{"formula": "Sn4As3", "sg": "R-3m", "xc": "DFT (r2SCAN)", "remark": "doubtful: the average over energy may be far from the value at the Fermi level itself, and can even change the other way", "density of states within about 0.4 eV of the Fermi level [states/eV per atom]": 0.312}
{"formula": "Ti2Ni2Cu2Al9", "sg": "P3m1", "case": "Co substituting for Ni (next to 8 Al and 3 Ti), 25% Co", "xc": "DFT-PBE", "density of states within about 0.4 eV of the Fermi level [states/eV per atom]": 0.462}
{"formula": "Fe3Co3O8", "sg": "R-3m", "case": "Ni substituting for Fe (6-fold site), 1 in 6", "xc": "DFT-PBE", "density of states within about 0.4 eV of the Fermi level [states/eV per atom]": 0.636, "spin polarisation near the Fermi level [%]": -61.32, "net spin moment of the cell [μB]": 19.35, "largest spin moment on one atom [μB]": 3.588}
{"formula": "AsPtSr", "sg": "P6₃/mmc, No. 194", "xc": "DFT (LDA)", "density of states within about 0.4 eV of the Fermi level [states/eV per atom]": 0.546}
{"formula": "AsNb₂P", "sg": "Imm2, No. 44", "xc": "DFT (r2SCAN)", "density of states within about 0.4 eV of the Fermi level [states/eV per atom]": 0.246}
{"formula": "CuPt-ordered GaInSb₂", "case": "S replacing Sb (next to 3 Ga and 1 In), site fraction 1/14", "xc": "DFT-PBE", "remark": "doubtful", "density of states within about 0.4 eV of the Fermi level [states/eV per atom]": 0.121}
{"formula": "N₂NbV", "sg": "P6̄m2, No. 187", "xc": "r2SCAN+rVV10", "density of states within about 0.4 eV of the Fermi level [states/eV per atom]": 0.183}
{"formula": "ZrTa2C3", "sg": "P21/m", "xc": "r2SCAN+D3(BJ)-ATM", "density of states within about 0.4 eV of the Fermi level [states/eV per atom]": 0.268}
{"formula": "Ba₂Hg₃O₁₄Pd₇", "sg": "C2/m, No. 12", "case": "neutral missing O atom (site 5 of 5), calculated in a cell of 26 atoms", "xc": "DFT (r2SCAN)", "density of states within about 0.4 eV of the Fermi level [states/eV per atom]": 0.223}
{"formula": "Al₈In₃Pb", "sg": "P3̄m1, No. 164", "xc": "DFT (LDA)", "density of states within about 0.4 eV of the Fermi level [states/eV per atom]": 0.425}
{"formula": "Ga₃N₂P", "sg": "P3m1, No. 156", "xc": "DFT-PBE", "density of states within about 0.4 eV of the Fermi level [states/eV per atom]": 0.065}
{"formula": "Co₂Fe₂Ni", "sg": "Imm2, No. 44", "xc": "DFT-PBE", "density of states within about 0.4 eV of the Fermi level [states/eV per atom]": 1.073, "spin polarisation near the Fermi level [%]": -54.37, "largest spin moment on one atom [μB]": 2.632}